revPBE+D3(BJ) predicts that the (10-10) surface of wurtzite GaN (8.3 Å thick) has an ionization energy of 5.4 eV. Experiment gives GaN (P63mc) an ionisation energy of 7.5 eV (p-type; sum of electron affinity and band gap). GGA-PBEsol gives the Pd-Ni-Au-In compound Pd2Ni2AuIn5 (Pm) an energy of formation of -0.3 eV/atom. PBE+D3(BJ) gives the (100) surface of indium gallium nitride InGaN2 (Pmn2_1) (5.1 Å thick) an electron affinity of 4.8 eV. r²SCAN predicts that thenardite (Na2SO4) (Fddd) has a highest zone-centre vibration of the computed cell of 1150 cm⁻¹. GGA-PBE gives a neutral Ba-site vacancy (V_Ba) in barium aluminum tantalum oxide Ba2AlTaO6 (P4/mmm) (simulation box of 40 atoms) (remark: doubtful: the moment doesn't fit the electron count, so bands are partly filled on this k-mesh) a net spin moment of the cell of 1.809 μB and a largest spin moment on one atom of 0.199 μB. GGA-PBE predicts that Mo at a substitutional site (Mo_Mn) in Mn (Fm-3m) (with 6.25% molybdenum) (remark: doubtful: the cells may be in different spin or electronic states, so their differences needn't come from the stated change) has a density of states within about 0.4 eV of the Fermi level of 1.440 states/eV per atom, a spin polarisation near the Fermi level of 2.39 %, a net spin moment of the cell of 5.449 μB and a largest spin moment on one atom of 1.585 μB. GGA-PBEsol predicts that GaAl2BP4 (Pm) (remark: doubtful: it includes the strain energy of another functional's geometry) has an energy of formation of -0.3 eV/atom. GGA-PBE gives As substituting for Ge in GeSi5 (P-1) (1 in 4) a lattice constant a of 3.896 Å, a lattice constant b of 6.752 Å, a lattice constant c of 10.26 Å, a mean distance from the doped site to its 4 nearest neighbours of 2.470 Å and a change in volume per atom of -0.273 %. GGA-PBEsol gives the (11-20) surface of Co-Al compound Co2Al (P-3m1) (7.9 Å thick) a density of states within about 0.2 eV of the Fermi level of 1.089 states/eV per atom, a spin polarisation near the Fermi level of -53.96 % and a largest spin moment on one atom of 1.800 μB. LDA gives the neutral F interstitial (F_i) in rock-salt ScAs (Fm-3m) (simulation box of 32 atoms) a density of states within about 0.4 eV of the Fermi level of 0.164 states/eV per atom. revPBE predicts that BaAl2Si2 (Pnma) has a density of states within about 0.4 eV of the Fermi level of 0.127 states/eV per atom. GGA-PBE predicts that face-centered cubic Rh has a density of states within about 0.2 eV of the Fermi level of 1.270 states/eV per atom and a mean Fermi velocity of 6.212 10⁵ m/s.